Relaxed structures from a DFT study of atomic H adsorbed on Si-terminated NbSi2(10-12) precovered with 7.8 F per nm²

They can include metastable forms and reference structures, such as a clean host or a free molecule. Learned potentials proposed many of the starting structures, and made any amorphous part.

A slab (F12Nb27Si60), relaxed in rev-vdW-DF2 with the first 45 atoms held:
99
Lattice="14.3393 0 0 -4.658 10.7008 0 0 0 22.5" pbc="T T F"
Si 10.837 1.617 6
Si 6.56 2.243 6.037
Si -0.275 5.184 6
Si 9.787 5.81 6.037
Si 2.952 8.751 6
Si -1.325 9.377 6.037
Si 13.782 0.504 6.487
Si 2.67 4.071 6.487
Si 5.897 7.638 6.487
Nb 8.364 0.541 6.881
Si 4.105 1.081 6.863
Nb 11.592 4.108 6.881
Si 7.332 4.648 6.863
Nb 0.479 7.674 6.881
Si 10.559 8.215 6.863
Nb 0.284 2.986 7.313
Nb 3.511 6.553 7.313
Nb 6.738 10.12 7.313
Nb 1.702 0.082 7.744
Nb 4.929 3.648 7.744
Nb 8.156 7.215 7.744
Si 9.119 3.031 7.763
Si -1.993 6.598 7.763
Si 1.234 10.165 7.763
Si 12.238 1.901 8.138
Si 1.126 5.468 8.138
Si 4.353 9.035 8.138
Si 6.803 2.023 8.588
Si 2.526 2.649 8.626
Si 10.03 5.59 8.588
Si 5.753 6.216 8.626
Si -1.082 9.157 8.588
Si 8.981 9.783 8.626
Si 9.748 0.911 9.076
Si -1.364 4.478 9.076
Si 1.863 8.045 9.076
Nb 4.331 0.947 9.47
Si 0.071 1.487 9.451
Nb 7.558 4.514 9.47
Si 3.298 5.054 9.451
Nb 10.785 8.081 9.47
Si 6.525 8.621 9.451
Nb 10.589 3.393 9.901
Nb -0.523 6.96 9.901
Nb 2.704 10.526 9.901
Nb 12.016 0.499 10.312
Si 5.09 3.429 10.31
Nb 0.904 4.066 10.312
Si 8.316 6.996 10.311
Nb 4.131 7.633 10.311
Si -2.795 10.563 10.311
Si 8.226 2.283 10.7
Si 11.452 5.85 10.7
Si 0.34 9.417 10.7
Si 12.813 3.052 11.235
Si 1.701 6.62 11.235
Si 4.928 10.186 11.235
Si 2.717 2.468 11.293
Si 5.944 6.035 11.293
Si 9.171 9.602 11.293
Si 5.718 1.345 11.742
Si 8.946 4.912 11.741
Si -2.167 8.479 11.741
Nb 0.324 1.415 11.977
Nb 3.551 4.982 11.977
Nb 6.778 8.549 11.977
Si 10.401 1.878 12.1
Si -0.712 5.445 12.1
Si 2.516 9.011 12.1
Nb 3.348 0.212 12.355
Nb 6.575 3.779 12.354
Nb 9.802 7.345 12.355
Nb 7.951 0.821 12.851
Nb 11.178 4.388 12.851
Nb 0.066 7.955 12.851
Si 12.04 0.318 12.974
Si 0.926 3.885 12.973
Si 4.154 7.452 12.973
Si 4.244 2.833 13.179
Si 7.471 6.4 13.179
Si -3.641 9.968 13.179
Si 8.834 3.138 13.478
Si -2.278 6.705 13.478
Si 0.949 10.271 13.478
Si 13.422 1.935 14.104
Si 2.31 5.501 14.104
Si 5.538 9.069 14.104
F 12.396 3.241 14.458
F 1.284 6.807 14.458
F 4.512 10.375 14.457
F 3.815 2.131 14.606
F 7.042 5.699 14.607
F 10.27 9.265 14.607
F 6.506 0.375 14.68
F 9.735 3.94 14.68
F -1.379 7.508 14.68
F -0.499 1.593 15.611
F 2.728 5.159 15.611
F 5.956 8.727 15.611

A slab (F12Nb27Si60), relaxed in rev-vdW-DF2 with the first 45 atoms held:
99
Lattice="14.3393 0 0 -4.658 10.7008 0 0 0 22.5" pbc="T T F"
Si 10.837 1.617 6
Si 6.56 2.243 6.037
Si -0.275 5.184 6
Si 9.787 5.81 6.037
Si 2.952 8.751 6
Si -1.325 9.377 6.037
Si 13.782 0.504 6.487
Si 2.67 4.071 6.487
Si 5.897 7.638 6.487
Nb 8.364 0.541 6.881
Si 4.105 1.081 6.863
Nb 11.592 4.108 6.881
Si 7.332 4.648 6.863
Nb 0.479 7.674 6.881
Si 10.559 8.215 6.863
Nb 0.284 2.986 7.313
Nb 3.511 6.553 7.313
Nb 6.738 10.12 7.313
Nb 1.702 0.082 7.744
Nb 4.929 3.648 7.744
Nb 8.156 7.215 7.744
Si 9.119 3.031 7.763
Si -1.993 6.598 7.763
Si 1.234 10.165 7.763
Si 12.238 1.901 8.138
Si 1.126 5.468 8.138
Si 4.353 9.035 8.138
Si 6.803 2.023 8.588
Si 2.526 2.649 8.626
Si 10.03 5.59 8.588
Si 5.753 6.216 8.626
Si -1.082 9.157 8.588
Si 8.981 9.783 8.626
Si 9.748 0.911 9.076
Si -1.364 4.478 9.076
Si 1.863 8.045 9.076
Nb 4.331 0.947 9.47
Si 0.071 1.487 9.451
Nb 7.558 4.514 9.47
Si 3.298 5.054 9.451
Nb 10.785 8.081 9.47
Si 6.525 8.621 9.451
Nb 10.589 3.393 9.901
Nb -0.523 6.96 9.901
Nb 2.704 10.526 9.901
Nb 12.016 0.499 10.311
Si 5.09 3.429 10.311
Nb 0.904 4.066 10.311
Si 8.317 6.996 10.311
Nb 4.131 7.633 10.311
Si -2.795 10.563 10.311
Si 8.226 2.283 10.7
Si 11.453 5.85 10.7
Si 0.34 9.417 10.7
Si 12.812 3.053 11.235
Si 1.701 6.619 11.235
Si 4.928 10.186 11.235
Si 2.717 2.467 11.291
Si 5.944 6.035 11.293
Si 9.171 9.602 11.293
Si 5.718 1.344 11.741
Si 8.945 4.912 11.741
Si -2.167 8.479 11.741
Nb 0.323 1.414 11.976
Nb 3.551 4.981 11.977
Nb 6.778 8.548 11.977
Si 10.401 1.877 12.099
Si -0.712 5.444 12.099
Si 2.516 9.011 12.099
Nb 3.348 0.211 12.356
Nb 6.575 3.778 12.356
Nb 9.802 7.345 12.355
Nb 7.952 0.821 12.85
Nb 0.066 7.954 12.85
Nb 11.178 4.388 12.85
Si 12.04 0.318 12.973
Si 0.927 3.884 12.973
Si 4.155 7.451 12.973
Si 4.243 2.832 13.177
Si 7.47 6.4 13.179
Si -3.642 9.968 13.18
Si 8.835 3.137 13.478
Si -2.278 6.704 13.478
Si 0.95 10.27 13.477
Si 13.423 1.936 14.104
Si 2.309 5.501 14.103
Si 5.537 9.069 14.103
F 12.395 3.241 14.457
F 1.282 6.807 14.457
F 4.51 10.374 14.457
F 3.804 2.117 14.597
F 7.038 5.697 14.606
F 10.265 9.265 14.606
F 6.505 0.374 14.68
F 9.732 3.942 14.68
F -1.38 7.509 14.68
F -0.497 1.594 15.611
F 2.728 5.159 15.611
F 5.957 8.727 15.611

A slab (F12Nb27Si60), relaxed in rev-vdW-DF2 with the first 45 atoms held:
99
Lattice="14.3393 0 0 -4.658 10.7008 0 0 0 22.5" pbc="T T F"
Si 10.837 1.617 6
Si 6.56 2.243 6.037
Si -0.275 5.184 6
Si 9.787 5.81 6.037
Si 2.952 8.751 6
Si -1.325 9.377 6.037
Si 13.782 0.504 6.487
Si 2.67 4.071 6.487
Si 5.897 7.638 6.487
Nb 8.364 0.541 6.881
Si 4.105 1.081 6.863
Nb 11.592 4.108 6.881
Si 7.332 4.648 6.863
Nb 0.479 7.674 6.881
Si 10.559 8.215 6.863
Nb 0.284 2.986 7.313
Nb 3.511 6.553 7.313
Nb 6.738 10.12 7.313
Nb 1.702 0.082 7.744
Nb 4.929 3.648 7.744
Nb 8.156 7.215 7.744
Si 9.119 3.031 7.763
Si -1.993 6.598 7.763
Si 1.234 10.165 7.763
Si 12.238 1.901 8.138
Si 1.126 5.468 8.138
Si 4.353 9.035 8.138
Si 6.803 2.023 8.588
Si 2.526 2.649 8.626
Si 10.03 5.59 8.588
Si 5.753 6.216 8.626
Si -1.082 9.157 8.588
Si 8.981 9.783 8.626
Si 9.748 0.911 9.076
Si -1.364 4.478 9.076
Si 1.863 8.045 9.076
Nb 4.331 0.947 9.47
Si 0.071 1.487 9.451
Nb 7.558 4.514 9.47
Si 3.298 5.054 9.451
Nb 10.785 8.081 9.47
Si 6.525 8.621 9.451
Nb 10.589 3.393 9.901
Nb -0.523 6.96 9.901
Nb 2.704 10.526 9.901
Nb 12.007 0.494 10.298
Si 5.085 3.4 10.301
Nb 0.902 4.062 10.318
Si 8.324 7.005 10.329
Nb 4.129 7.621 10.313
Si -2.791 10.573 10.327
Si 8.222 2.289 10.7
Si 11.447 5.859 10.705
Si 0.33 9.425 10.714
Si 2.718 2.441 11.246
Si 12.81 3.046 11.239
Si 1.706 6.608 11.241
Si 9.19 9.583 11.235
Si 4.923 10.185 11.232
Si 5.943 6.028 11.303
Si 5.721 1.32 11.708
Si 8.933 4.922 11.752
Si -2.201 8.512 11.764
Nb 0.292 1.371 11.981
Nb 3.56 4.946 11.996
Nb 6.762 8.546 11.959
Si 10.389 1.881 12.104
Si -0.706 5.437 12.099
Si 2.511 9.011 12.113
Nb 3.374 0.238 12.443
Nb 6.548 3.761 12.351
Nb 9.802 7.364 12.414
Nb 7.954 0.818 12.845
Nb 0.067 7.961 12.847
Nb 11.172 4.386 12.85
Si 12.028 0.321 12.95
Si 0.941 3.855 12.963
Si 4.17 7.456 12.972
Si 4.198 2.705 13.174
Si 7.446 6.409 13.21
Si -3.652 10.005 13.332
Si 8.812 3.143 13.488
Si -2.256 6.693 13.473
Si 0.961 10.282 13.52
Si 13.422 1.922 14.105
Si 2.255 5.513 14.091
Si 5.584 9.097 14.098
F 9.825 8.904 14.295
F 4.534 10.382 14.449
F 12.398 3.233 14.456
F 1.258 6.827 14.468
F -2.415 10.24 14.481
F 6.566 0.371 14.698
F 9.732 3.943 14.68
F 7.033 5.8 14.677
F -1.374 7.497 14.685
F -0.528 1.561 15.619
F 2.705 5.167 15.59
F 5.989 8.749 15.608

A slab (F12HNb27Si60), relaxed in rev-vdW-DF2 with the first 45 atoms held:
100
Lattice="14.3393 0 0 -4.658 10.7008 0 0 0 22.5" pbc="T T F"
Si 10.837 1.617 6
Si 6.56 2.243 6.037
Si -0.275 5.184 6
Si 9.787 5.81 6.037
Si 2.952 8.751 6
Si -1.325 9.377 6.037
Si 13.782 0.504 6.487
Si 2.67 4.071 6.487
Si 5.897 7.638 6.487
Nb 8.364 0.541 6.881
Si 4.105 1.081 6.863
Nb 11.592 4.108 6.881
Si 7.332 4.648 6.863
Nb 0.479 7.674 6.881
Si 10.559 8.215 6.863
Nb 0.284 2.986 7.313
Nb 3.511 6.553 7.313
Nb 6.738 10.12 7.313
Nb 1.702 0.082 7.744
Nb 4.929 3.648 7.744
Nb 8.156 7.215 7.744
Si 9.119 3.031 7.763
Si -1.993 6.598 7.763
Si 1.234 10.165 7.763
Si 12.238 1.901 8.138
Si 1.126 5.468 8.138
Si 4.353 9.035 8.138
Si 6.803 2.023 8.588
Si 2.526 2.649 8.626
Si 10.03 5.59 8.588
Si 5.753 6.216 8.626
Si -1.082 9.157 8.588
Si 8.981 9.783 8.626
Si 9.748 0.911 9.076
Si -1.364 4.478 9.076
Si 1.863 8.045 9.076
Nb 4.331 0.947 9.47
Si 0.071 1.487 9.451
Nb 7.558 4.514 9.47
Si 3.298 5.054 9.451
Nb 10.785 8.081 9.47
Si 6.525 8.621 9.451
Nb 10.589 3.393 9.901
Nb -0.523 6.96 9.901
Nb 2.704 10.526 9.901
Nb 12.016 0.497 10.307
Si 5.091 3.434 10.312
Nb 0.898 4.058 10.296
Si 8.316 6.997 10.314
Nb 4.133 7.625 10.315
Si -2.784 10.574 10.328
Si 8.222 2.285 10.692
Si 11.451 5.853 10.694
Si 0.339 9.423 10.703
Si 12.812 3.055 11.236
Si 1.703 6.611 11.233
Si 4.928 10.18 11.234
Si 2.74 2.452 11.252
Si 5.93 6.021 11.333
Si 9.173 9.601 11.286
Si 8.925 4.918 11.743
Si -2.162 8.493 11.748
Si 5.684 1.372 11.762
Nb 0.311 1.417 11.965
Nb 3.521 4.932 11.978
Nb 6.779 8.54 11.973
Si 10.397 1.869 12.091
Si -0.704 5.441 12.105
Si 2.528 9.004 12.097
Nb 3.353 0.225 12.416
Nb 6.603 3.762 12.364
Nb 9.807 7.348 12.352
Nb 7.961 0.835 12.842
Nb 11.16 4.394 12.836
Nb 0.075 7.951 12.851
Si 12.043 0.318 12.966
Si 0.925 3.883 12.957
Si 4.159 7.431 12.973
Si 7.479 6.39 13.231
Si -3.662 9.973 13.186
Si 4.277 2.912 13.353
Si 8.894 3.168 13.495
Si -2.271 6.696 13.472
Si 0.981 10.26 13.469
Si 13.427 1.949 14.095
Si 2.331 5.488 14.109
Si 5.544 9.066 14.103
F 3.445 1.772 14.294
H 9.852 4.05 14.428
F 4.516 10.372 14.446
F 5.497 3.2 14.503
F 12.377 3.232 14.46
F 1.299 6.796 14.456
F 10.201 9.228 14.581
F 6.524 0.371 14.675
F -1.382 7.493 14.683
F 7.2 5.95 14.778
F -0.487 1.602 15.601
F 2.711 5.128 15.624
F 5.954 8.734 15.614

A slab (F12HNb27Si60), relaxed in rev-vdW-DF2 with the first 45 atoms held:
100
Lattice="14.3393 0 0 -4.658 10.7008 0 0 0 22.5" pbc="T T F"
Si 10.837 1.617 6
Si 6.56 2.243 6.037
Si -0.275 5.184 6
Si 9.787 5.81 6.037
Si 2.952 8.751 6
Si -1.325 9.377 6.037
Si 13.782 0.504 6.487
Si 2.67 4.071 6.487
Si 5.897 7.638 6.487
Nb 8.364 0.541 6.881
Si 4.105 1.081 6.863
Nb 11.592 4.108 6.881
Si 7.332 4.648 6.863
Nb 0.479 7.674 6.881
Si 10.559 8.215 6.863
Nb 0.284 2.986 7.313
Nb 3.511 6.553 7.313
Nb 6.738 10.12 7.313
Nb 1.702 0.082 7.744
Nb 4.929 3.648 7.744
Nb 8.156 7.215 7.744
Si 9.119 3.031 7.763
Si -1.993 6.598 7.763
Si 1.234 10.165 7.763
Si 12.238 1.901 8.138
Si 1.126 5.468 8.138
Si 4.353 9.035 8.138
Si 6.803 2.023 8.588
Si 2.526 2.649 8.626
Si 10.03 5.59 8.588
Si 5.753 6.216 8.626
Si -1.082 9.157 8.588
Si 8.981 9.783 8.626
Si 9.748 0.911 9.076
Si -1.364 4.478 9.076
Si 1.863 8.045 9.076
Nb 4.331 0.947 9.47
Si 0.071 1.487 9.451
Nb 7.558 4.514 9.47
Si 3.298 5.054 9.451
Nb 10.785 8.081 9.47
Si 6.525 8.621 9.451
Nb 10.589 3.393 9.901
Nb -0.523 6.96 9.901
Nb 2.704 10.526 9.901
Nb 12 0.482 10.287
Si 5.09 3.424 10.313
Nb 0.9 4.056 10.303
Si 8.327 7.01 10.332
Nb 4.125 7.626 10.301
Si -2.795 10.566 10.314
Si 8.216 2.289 10.689
Si 11.447 5.86 10.698
Si 0.34 9.419 10.7
Si 12.844 3.076 11.233
Si 1.732 6.648 11.223
Si 9.186 9.568 11.242
Si 4.938 10.22 11.233
Si 2.689 2.444 11.325
Si 5.931 6.025 11.29
Si 8.933 4.932 11.738
Si 5.711 1.332 11.755
Si -2.204 8.495 11.772
Nb 0.27 1.339 11.985
Nb 3.534 4.95 11.975
Nb 6.744 8.537 11.963
Si 10.401 1.87 12.085
Si -0.688 5.437 12.084
Si 2.534 9.032 12.094
Nb 3.366 0.184 12.365
Nb 6.572 3.773 12.354
Nb 9.799 7.347 12.434
Nb 11.178 4.392 12.84
Nb 0.096 7.958 12.839
Si 12.245 0.566 12.926
Nb 7.969 0.853 12.857
Si 4.386 7.74 12.948
Si 1.172 4.154 12.957
Si 4.23 2.808 13.227
Si 7.428 6.388 13.201
Si -3.622 10.039 13.362
Si 8.887 3.192 13.476
Si -2.231 6.684 13.466
Si 0.965 10.269 13.498
Si -0.263 2.58 14.116
Si 2.966 6.171 14.116
Si 6.143 9.727 14.104
F 9.876 8.88 14.283
H 9.875 4.043 14.421
F 12.617 3.392 14.452
F 1.512 6.983 14.452
F -2.418 10.303 14.527
F 4.713 10.566 14.469
F 6.57 0.359 14.679
F 7.009 5.814 14.681
F -1.327 7.453 14.685
F 3.943 2.408 14.782
F 0.135 2.247 15.633
F 3.371 5.828 15.626
F 6.561 9.365 15.608

A slab (F12HNb27Si60), relaxed in rev-vdW-DF2 with the first 45 atoms held:
100
Lattice="14.3393 0 0 -4.658 10.7008 0 0 0 22.5" pbc="T T F"
Si 10.837 1.617 6
Si 6.56 2.243 6.037
Si -0.275 5.184 6
Si 9.787 5.81 6.037
Si 2.952 8.751 6
Si -1.325 9.377 6.037
Si 13.782 0.504 6.487
Si 2.67 4.071 6.487
Si 5.897 7.638 6.487
Nb 8.364 0.541 6.881
Si 4.105 1.081 6.863
Nb 11.592 4.108 6.881
Si 7.332 4.648 6.863
Nb 0.479 7.674 6.881
Si 10.559 8.215 6.863
Nb 0.284 2.986 7.313
Nb 3.511 6.553 7.313
Nb 6.738 10.12 7.313
Nb 1.702 0.082 7.744
Nb 4.929 3.648 7.744
Nb 8.156 7.215 7.744
Si 9.119 3.031 7.763
Si -1.993 6.598 7.763
Si 1.234 10.165 7.763
Si 12.238 1.901 8.138
Si 1.126 5.468 8.138
Si 4.353 9.035 8.138
Si 6.803 2.023 8.588
Si 2.526 2.649 8.626
Si 10.03 5.59 8.588
Si 5.753 6.216 8.626
Si -1.082 9.157 8.588
Si 8.981 9.783 8.626
Si 9.748 0.911 9.076
Si -1.364 4.478 9.076
Si 1.863 8.045 9.076
Nb 4.331 0.947 9.47
Si 0.071 1.487 9.451
Nb 7.558 4.514 9.47
Si 3.298 5.054 9.451
Nb 10.785 8.081 9.47
Si 6.525 8.621 9.451
Nb 10.589 3.393 9.901
Nb -0.523 6.96 9.901
Nb 2.704 10.526 9.901
Nb 12.019 0.494 10.316
Si 5.104 3.432 10.318
Nb 0.903 4.068 10.309
Si 8.315 6.999 10.312
Nb 4.122 7.619 10.299
Si -2.793 10.569 10.325
Si 8.224 2.293 10.705
Si 11.452 5.853 10.701
Si 0.337 9.421 10.697
Si 2.726 2.453 11.214
Si 12.814 3.053 11.233
Si 1.696 6.619 11.238
Si 4.932 10.174 11.232
Si 5.96 6.012 11.26
Si 9.162 9.597 11.334
Si 5.742 1.349 11.719
Si 8.9 4.936 11.768
Si -2.175 8.487 11.755
Nb 0.317 1.419 11.972
Nb 3.527 4.959 11.979
Nb 6.748 8.496 11.979
Si 10.403 1.866 12.095
Si -0.711 5.452 12.106
Si 2.521 9 12.105
Nb 3.38 0.252 12.395
Nb 6.566 3.782 12.427
Nb 9.824 7.334 12.359
Nb 7.964 0.813 12.848
Nb 11.18 4.389 12.837
Nb 0.063 7.966 12.853
Si 12.041 0.299 12.973
Si 0.936 3.894 12.961
Si 4.157 7.441 12.957
Si 4.188 2.744 13.124
Si -3.633 9.984 13.24
Si 7.504 6.479 13.359
Si 8.86 3.124 13.474
Si -2.272 6.699 13.498
Si 0.968 10.273 13.48
H 3.547 1.581 14.046
Si 13.423 1.933 14.1
Si 2.294 5.534 14.095
Si 5.567 9.052 14.11
F 6.66 5.33 14.286
F 12.39 3.237 14.443
F 1.274 6.834 14.469
F 8.705 6.763 14.521
F 4.53 10.356 14.455
F 6.519 0.369 14.69
F 9.738 3.929 14.686
F -1.367 7.512 14.688
F -3.968 9.524 14.77
F -0.501 1.607 15.613
F 2.723 5.173 15.598
F 5.938 8.686 15.626

A slab (F12HNb27Si60), relaxed in rev-vdW-DF2 with the first 45 atoms held:
100
Lattice="14.3393 0 0 -4.658 10.7008 0 0 0 22.5" pbc="T T F"
Si 10.837 1.617 6
Si 6.56 2.243 6.037
Si -0.275 5.184 6
Si 9.787 5.81 6.037
Si 2.952 8.751 6
Si -1.325 9.377 6.037
Si 13.782 0.504 6.487
Si 2.67 4.071 6.487
Si 5.897 7.638 6.487
Nb 8.364 0.541 6.881
Si 4.105 1.081 6.863
Nb 11.592 4.108 6.881
Si 7.332 4.648 6.863
Nb 0.479 7.674 6.881
Si 10.559 8.215 6.863
Nb 0.284 2.986 7.313
Nb 3.511 6.553 7.313
Nb 6.738 10.12 7.313
Nb 1.702 0.082 7.744
Nb 4.929 3.648 7.744
Nb 8.156 7.215 7.744
Si 9.119 3.031 7.763
Si -1.993 6.598 7.763
Si 1.234 10.165 7.763
Si 12.238 1.901 8.138
Si 1.126 5.468 8.138
Si 4.353 9.035 8.138
Si 6.803 2.023 8.588
Si 2.526 2.649 8.626
Si 10.03 5.59 8.588
Si 5.753 6.216 8.626
Si -1.082 9.157 8.588
Si 8.981 9.783 8.626
Si 9.748 0.911 9.076
Si -1.364 4.478 9.076
Si 1.863 8.045 9.076
Nb 4.331 0.947 9.47
Si 0.071 1.487 9.451
Nb 7.558 4.514 9.47
Si 3.298 5.054 9.451
Nb 10.785 8.081 9.47
Si 6.525 8.621 9.451
Nb 10.589 3.393 9.901
Nb -0.523 6.96 9.901
Nb 2.704 10.526 9.901
Nb 12.01 0.495 10.304
Si 5.085 3.42 10.313
Nb 0.905 4.06 10.314
Si 8.324 7.005 10.321
Nb 4.131 7.632 10.31
Si -2.805 10.569 10.311
Si 8.219 2.284 10.702
Si 11.448 5.852 10.704
Si 0.342 9.412 10.701
Si 12.807 3.051 11.234
Si 1.709 6.618 11.23
Si 4.922 10.185 11.237
Si 2.713 2.455 11.325
Si 5.944 6.035 11.293
Si 9.196 9.604 11.291
Si 8.944 4.921 11.747
Si -2.188 8.479 11.733
Si 5.701 1.333 11.759
Nb 0.299 1.396 11.965
Nb 3.551 4.966 11.975
Nb 6.779 8.552 11.969
Si 10.399 1.875 12.105
Si -0.713 5.437 12.103
Si 2.505 9.023 12.111
Nb 3.35 0.174 12.386
Nb 6.569 3.78 12.351
Nb 9.802 7.352 12.389
Nb 0.074 7.953 12.832
Nb 7.947 0.821 12.854
Nb 11.178 4.387 12.854
Si 12.043 0.328 12.966
Si 0.936 3.892 12.971
Si 4.157 7.463 12.966
Si 7.46 6.403 13.19
Si 4.241 2.815 13.265
Si -3.538 10.053 13.274
Si 8.829 3.138 13.481
Si -2.261 6.707 13.475
Si 0.929 10.272 13.523
Si 13.46 1.946 14.106
Si 2.336 5.525 14.106
Si 5.555 9.087 14.1
H -2.071 10.445 14.112
F 1.286 6.816 14.444
F 12.412 3.237 14.458
F 10.175 9.126 14.497
F 4.521 10.383 14.457
F 7.009 5.709 14.614
F 6.525 0.353 14.703
F 9.736 3.939 14.68
F -1.388 7.524 14.683
F 4.032 2.515 14.852
F -0.48 1.592 15.617
F 2.737 5.2 15.62
F 5.973 8.739 15.606

A slab (F12HNb27Si60), relaxed in rev-vdW-DF2 with the first 45 atoms held:
100
Lattice="14.3393 0 0 -4.658 10.7008 0 0 0 22.5" pbc="T T F"
Si 10.837 1.617 6
Si 6.56 2.243 6.037
Si -0.275 5.184 6
Si 9.787 5.81 6.037
Si 2.952 8.751 6
Si -1.325 9.377 6.037
Si 13.782 0.504 6.487
Si 2.67 4.071 6.487
Si 5.897 7.638 6.487
Nb 8.364 0.541 6.881
Si 4.105 1.081 6.863
Nb 11.592 4.108 6.881
Si 7.332 4.648 6.863
Nb 0.479 7.674 6.881
Si 10.559 8.215 6.863
Nb 0.284 2.986 7.313
Nb 3.511 6.553 7.313
Nb 6.738 10.12 7.313
Nb 1.702 0.082 7.744
Nb 4.929 3.648 7.744
Nb 8.156 7.215 7.744
Si 9.119 3.031 7.763
Si -1.993 6.598 7.763
Si 1.234 10.165 7.763
Si 12.238 1.901 8.138
Si 1.126 5.468 8.138
Si 4.353 9.035 8.138
Si 6.803 2.023 8.588
Si 2.526 2.649 8.626
Si 10.03 5.59 8.588
Si 5.753 6.216 8.626
Si -1.082 9.157 8.588
Si 8.981 9.783 8.626
Si 9.748 0.911 9.076
Si -1.364 4.478 9.076
Si 1.863 8.045 9.076
Nb 4.331 0.947 9.47
Si 0.071 1.487 9.451
Nb 7.558 4.514 9.47
Si 3.298 5.054 9.451
Nb 10.785 8.081 9.47
Si 6.525 8.621 9.451
Nb 10.589 3.393 9.901
Nb -0.523 6.96 9.901
Nb 2.704 10.526 9.901
Nb 12.015 0.496 10.307
Si 5.09 3.435 10.315
Nb 0.895 4.058 10.297
Si 8.317 7.001 10.311
Nb 4.136 7.624 10.317
Si -2.785 10.573 10.327
Si 8.227 2.286 10.701
Si 11.445 5.854 10.7
Si 0.338 9.423 10.704
Si 12.805 3.052 11.236
Si 1.702 6.609 11.233
Si 4.932 10.181 11.231
Si 2.739 2.453 11.252
Si 5.954 6.027 11.332
Si 9.175 9.597 11.272
Si -2.164 8.491 11.746
Si 5.682 1.371 11.761
Si 8.928 4.919 11.759
Nb 0.309 1.414 11.966
Nb 3.523 4.934 11.978
Nb 6.778 8.538 11.969
Si 10.405 1.88 12.1
Si -0.712 5.437 12.099
Si 2.523 8.997 12.094
Nb 3.35 0.225 12.418
Nb 6.599 3.765 12.37
Nb 9.8 7.352 12.366
Nb 7.956 0.818 12.837
Nb 11.176 4.392 12.85
Nb 0.071 7.948 12.85
Si 12.041 0.317 12.968
Si 0.922 3.88 12.955
Si 4.165 7.429 12.972
Si -3.666 9.967 13.173
Si 7.462 6.38 13.254
Si 4.269 2.91 13.353
Si 8.85 3.124 13.491
Si -2.272 6.702 13.473
Si 0.98 10.258 13.469
Si 13.43 1.943 14.097
Si 2.326 5.479 14.106
Si 5.546 9.062 14.1
F 3.436 1.773 14.297
F 4.514 10.364 14.448
F 5.488 3.195 14.509
F 12.398 3.242 14.457
F 1.298 6.791 14.453
F 10.149 9.16 14.525
H 7.089 5.836 14.616
F 6.518 0.361 14.682
F 9.745 3.939 14.69
F -1.377 7.505 14.68
F -0.489 1.594 15.604
F 2.709 5.123 15.623
F 5.955 8.72 15.613

A slab (F12Nb27Si60), relaxed in rev-vdW-DF2 with the first 45 atoms held:
99
Lattice="14.3393 0 0 -4.658 10.7008 0 0 0 22.5" pbc="T T F"
Si 10.837 1.617 6
Si 6.56 2.243 6.037
Si -0.275 5.184 6
Si 9.787 5.81 6.037
Si 2.952 8.751 6
Si -1.325 9.377 6.037
Si 13.782 0.504 6.487
Si 2.67 4.071 6.487
Si 5.897 7.638 6.487
Nb 8.364 0.541 6.881
Si 4.105 1.081 6.863
Nb 11.592 4.108 6.881
Si 7.332 4.648 6.863
Nb 0.479 7.674 6.881
Si 10.559 8.215 6.863
Nb 0.284 2.986 7.313
Nb 3.511 6.553 7.313
Nb 6.738 10.12 7.313
Nb 1.702 0.082 7.744
Nb 4.929 3.648 7.744
Nb 8.156 7.215 7.744
Si 9.119 3.031 7.763
Si -1.993 6.598 7.763
Si 1.234 10.165 7.763
Si 12.238 1.901 8.138
Si 1.126 5.468 8.138
Si 4.353 9.035 8.138
Si 6.803 2.023 8.588
Si 2.526 2.649 8.626
Si 10.03 5.59 8.588
Si 5.753 6.216 8.626
Si -1.082 9.157 8.588
Si 8.981 9.783 8.626
Si 9.748 0.911 9.076
Si -1.364 4.478 9.076
Si 1.863 8.045 9.076
Nb 4.331 0.947 9.47
Si 0.071 1.487 9.451
Nb 7.558 4.514 9.47
Si 3.298 5.054 9.451
Nb 10.785 8.081 9.47
Si 6.525 8.621 9.451
Nb 10.589 3.393 9.901
Nb -0.523 6.96 9.901
Nb 2.704 10.526 9.901
Nb 11.998 0.484 10.287
Si 5.098 3.434 10.319
Nb 0.902 4.056 10.306
Si 8.332 7 10.339
Nb 4.128 7.626 10.303
Si -2.795 10.565 10.316
Si 8.217 2.299 10.693
Si 11.447 5.856 10.706
Si 0.341 9.419 10.7
Si 12.84 3.079 11.239
Si 1.731 6.654 11.23
Si 9.185 9.562 11.241
Si 4.938 10.23 11.236
Si 2.692 2.447 11.329
Si 5.938 6.012 11.294
Si 5.715 1.33 11.745
Si 8.922 4.917 11.764
Si -2.208 8.495 11.777
Nb 0.271 1.34 11.986
Nb 3.531 4.958 11.974
Nb 6.741 8.537 11.966
Si 10.376 1.885 12.084
Si -0.675 5.454 12.094
Si 2.533 9.036 12.091
Nb 3.37 0.186 12.365
Nb 6.598 3.749 12.362
Nb 9.799 7.339 12.457
Nb 11.185 4.395 12.841
Nb 0.1 7.966 12.844
Si 12.237 0.585 12.918
Nb 7.975 0.883 12.86
Si 4.384 7.745 12.948
Si 1.173 4.162 12.962
Si 4.236 2.818 13.229
Si 7.43 6.383 13.207
Si -3.618 10.047 13.371
Si -2.228 6.686 13.476
Si 0.968 10.281 13.498
Si 8.943 3.264 13.583
Si -0.269 2.588 14.118
Si 2.964 6.171 14.119
Si 6.131 9.754 14.098
F 9.873 8.885 14.281
F 12.613 3.404 14.458
F 1.516 6.995 14.456
F -2.419 10.304 14.537
F 4.707 10.602 14.468
F 6.923 5.762 14.641
F 6.567 0.384 14.675
F -1.311 7.448 14.691
F 3.928 2.413 14.779
F 0.129 2.249 15.633
F 3.369 5.826 15.628
F 6.546 9.382 15.6
